Computed values

DFT (r2SCAN) predicts that an O atom (bonded to 3 In and 1 Ga; 2.86 Å from the defect) at an O vacancy holding two H (charge 0; as two H on metals; the missing O was bonded to 2 In and 1 Ga; nearest metals Ga at 1.8 Å, In at 2.3 Å, Zn at 2.8 Å, In at 2.9 Å and Zn at 3.5 Å) in amorphous InGaZnO4 (cooled at 270 K/ps) (remark: such values missed their lab check; a learned potential made the glass; includes a lasting rearrangement of the glass) has an oxygen-17 quadrupolar coupling C_Q of -1.80 MHz and an asymmetry parameter of the nuclear quadrupole interaction of 0.26.

LAK on r2SCAN geometries predicts that an O atom (bonded to 2 In and 1 Ga at 1.85 to 2.17 Å) in amorphous InGaZnO_x (In/Ga/Zn molar ratio 2/2/1) (defect-free quenched configuration #7) (remark: such values missed their lab check; a learned potential made the glass) has an oxygen-17 quadrupolar coupling C_Q of 4.02 MHz.

DFT (r2SCAN) predicts that an O atom (bonded to 1 In and 2 Ga; 2.56 Å from the defect) at interstitial H (charge -1; as H on metal; nearest metals Zn at 1.6 Å, Ga at 2.2 Å, Zn at 2.7 Å, Ga at 2.9 Å and In at 3.0 Å) in amorphous InGaZnO_x (In/Ga/Zn molar ratio 1/3/2) (remark: such values missed their lab check; a learned potential made the glass; usually not the lowest form at this charge) has an oxygen-17 quadrupolar coupling C_Q of 5.22 MHz and an asymmetry parameter of the nuclear quadrupole interaction of 0.69.

DFT (r2SCAN) predicts that an O atom (of a hydroxyl; neighbours Ga at 2.11 Å (which has 6 O), In at 2.18 Å (6 O), In at 2.51 Å (6 O); H at 1.008 Å; 1.01 Å from the defect) at interstitial H (charge +1; as a hydroxyl; nearest metals Ga at 2.5 Å, In at 2.5 Å, In at 2.6 Å, Ga at 2.7 Å and In at 2.8 Å) in amorphous InGaZnO_x (In/Ga/Zn molar ratio 4/2/3) (remark: such values missed their lab check; a learned potential made the glass) has an oxygen-17 quadrupolar coupling C_Q of -3.37 MHz and an asymmetry parameter of the nuclear quadrupole interaction of 0.78.

DFT (r2SCAN) predicts that an O atom (bonded to 2 In and 1 Ga at 1.84 to 2.17 Å) in amorphous InGaZnO_x (In/Ga/Zn molar ratio 2/1/1) (defect-free quenched configuration #1) (remark: such values missed their lab check; a learned potential made the glass) has an oxygen-17 quadrupolar coupling C_Q of 6.00 MHz and an asymmetry parameter of the nuclear quadrupole interaction of 0.56.

HSE06 on r2SCAN geometries gives an O atom (bonded to 3 In; 3.08 Å from the defect) at an O vacancy holding two H (charge +2; as one H on metal and a hydroxyl; the missing O was bonded to 3 In and 1 Zn; nearest metals In at 1.9 Å, In at 2.3 Å, Zn at 2.6 Å, In at 2.8 Å and In at 3.4 Å) in amorphous InGaZnO_x (In/Ga/Zn molar ratio 10/1/1) (remark: such values missed their lab check; a learned potential made the glass) an oxygen-17 quadrupolar coupling C_Q of 5.03 MHz.

LAK on r2SCAN geometries gives an O atom (bonded to 3 In and 1 Ga at 1.87 to 2.34 Å) in amorphous InGaZnO_x (In/Ga/Zn molar ratio 3/1/1) (defect-free quenched configuration #4) (remark: such values missed their lab check; a learned potential made the glass) an oxygen-17 quadrupolar coupling C_Q of 2.46 MHz.

LAK on r2SCAN geometries gives an O atom (bonded to 1 In, 1 Ga and 2 Zn; 3.06 Å from the defect) at an O vacancy (charge 0; the missing O was bonded to 2 In and 2 Zn; nearest metals Zn at 1.7 Å, In at 2.2 Å, In at 2.6 Å, Zn at 3.0 Å and Ga at 3.1 Å) in amorphous InGaZnO_x (In/Ga/Zn molar ratio 1/1/2) (remark: such values missed their lab check; a learned potential made the glass) an oxygen-17 quadrupolar coupling C_Q of 3.58 MHz.

DFT (r2SCAN) predicts that an O atom (bonded to 1 In, 1 Ga and 2 Zn; 3.45 Å from the defect) at interstitial H (charge -1; as a hydroxyl; nearest metals Zn at 2.4 Å, Zn at 2.4 Å, Zn at 2.6 Å, In at 2.6 Å and In at 2.7 Å) in amorphous In-Ga-Zn oxide (In:Ga:Zn = 3:1:2) (remark: such values missed their lab check; a learned potential made the glass; it may ionize in a larger cell; metals trap two of the electrons, and in HSE06 such forms are almost never as stable as charge +1) has an oxygen-17 quadrupolar coupling C_Q of 2.11 MHz and an asymmetry parameter of the nuclear quadrupole interaction of 0.54.

HSE06 on r2SCAN geometries predicts that an O atom (bonded to 3 In and 1 Ga; 3.48 Å from the defect) at an O vacancy holding two H (charge +2; as one H on metal and a hydroxyl; the missing O was bonded to 1 In and 2 Ga; nearest metals Ga at 1.7 Å, Ga at 2.2 Å, In at 2.4 Å, In at 3.2 Å and Ga at 3.4 Å) in amorphous indium gallium oxide with an atomic In:Ga ratio of 3:1 (remark: such values missed their lab check; a learned potential made the glass; includes a lasting rearrangement of the glass) has an oxygen-17 quadrupolar coupling C_Q of 1.97 MHz.

LAK on r2SCAN geometries predicts that an O atom (bonded to 1 In, 1 Ga and 1 Zn; 2.64 Å from the defect) at an O vacancy holding one H (charge -1; as H on metal; the missing O was bonded to 2 Ga and 1 Zn; nearest metals Zn at 1.7 Å, Ga at 1.8 Å, Ga at 2.6 Å, Zn at 2.9 Å and In at 3.2 Å) in amorphous InGaZnO_x (In/Ga/Zn molar ratio 2/1/2) (remark: such values missed their lab check; a learned potential made the glass; it may ionize in a larger cell; metals trap two of the electrons, and in HSE06 such forms are almost never as stable as charge +1; includes a lasting rearrangement of the glass) has an oxygen-17 quadrupolar coupling C_Q of 4.53 MHz.

DFT (r2SCAN) predicts that an O atom (bonded to 1 In, 1 Ga and 1 Zn; to 1 In, 1 Ga and 2 Zn without the defect; 1.76 Å from the defect) at an O vacancy (charge +2; the missing O was bonded to 2 In, 1 Ga and 1 Zn; nearest metals In at 2.2 Å, Ga at 2.3 Å, In at 2.3 Å, Zn at 2.9 Å and Zn at 3.4 Å) in amorphous InGaZnO_x (In/Ga/Zn molar ratio 2/1/3) (remark: such values missed their lab check; a learned potential made the glass; includes a lasting rearrangement of the glass) has an oxygen-17 quadrupolar coupling C_Q of 3.94 MHz and an asymmetry parameter of the nuclear quadrupole interaction of 0.38.

DFT (r2SCAN) predicts that an O atom (neighbours Ga at 1.87 Å (which has 4 O), Ga at 1.92 Å (4 O), Ga at 2.12 Å (5 O); 3.95 Å from the defect) at an O vacancy (charge +2; the missing O was bonded to 1 In and 2 Ga; nearest metals Ga at 2.4 Å, In at 2.5 Å, Ga at 2.9 Å, Ga at 2.9 Å and Ga at 3.3 Å) in amorphous InGaZnO_x (In/Ga/Zn molar ratio 1/4/1) (remark: such values missed their lab check; a learned potential made the glass) has an oxygen-17 quadrupolar coupling C_Q of 4.49 MHz and an asymmetry parameter of the nuclear quadrupole interaction of 0.72.

HSE06 on r2SCAN geometries predicts that an O atom (bonded to 3 Ga at 1.81 to 1.88 Å) in am-Ga2O3 (defect-free quenched configuration #2) (remark: such values missed their lab check; a learned potential made the glass) has an oxygen-17 quadrupolar coupling C_Q of 5.31 MHz.

DFT (r2SCAN) predicts that an O atom (bonded to 1 In and 3 Zn at 1.96 to 2.22 Å) in amorphous In-Ga-Zn oxide (In:Ga:Zn = 5:1:6) (defect-free, quenched sample 3) (remark: such values missed their lab check; a learned potential made the glass) has an oxygen-17 quadrupolar coupling C_Q of -1.28 MHz and an asymmetry parameter of the nuclear quadrupole interaction of 0.33.

DFT (r2SCAN) gives an O atom (bonded to 2 In and 1 Ga; 3.94 Å from the defect) at interstitial H (charge +1; as a hydroxyl; nearest metals Ga at 2.3 Å, Ga at 2.4 Å, Ga at 2.5 Å, In at 3.1 Å and In at 3.2 Å) in amorphous indium gallium oxide with an atomic In:Ga ratio of 1:5 (remark: such values missed their lab check; a learned potential made the glass) an oxygen-17 quadrupolar coupling C_Q of 5.23 MHz and an asymmetry parameter of the nuclear quadrupole interaction of 0.34.

LAK on r2SCAN geometries predicts that an O atom (bonded to 4 In; 3.56 Å from the defect) at interstitial H (charge -1; as H on metal; nearest metals In at 1.9 Å, In at 1.9 Å, In at 2.7 Å, In at 2.7 Å and In at 3.4 Å) in am-In2O3 (remark: such values missed their lab check; a learned potential made the glass; usually not the lowest form at this charge; includes a lasting rearrangement of the glass) has an oxygen-17 quadrupolar coupling C_Q of 2.52 MHz.

DFT (r2SCAN) predicts that an O atom (bonded to 1 In and 2 Ga; 2.56 Å from the defect) at an O vacancy holding one H (charge -1; as H on metal; the missing O was bonded to 3 In; nearest metals In at 1.6 Å, In at 2.1 Å, Ga at 3.1 Å, In at 3.5 Å and In at 3.6 Å) in amorphous indium gallium oxide with an atomic In:Ga ratio of 1:1 (remark: such values missed their lab check; a learned potential made the glass; it may ionize in a larger cell; metals trap two of the electrons, and in HSE06 such forms are almost never as stable as charge +1) has an oxygen-17 quadrupolar coupling C_Q of 6.32 MHz and an asymmetry parameter of the nuclear quadrupole interaction of 0.36.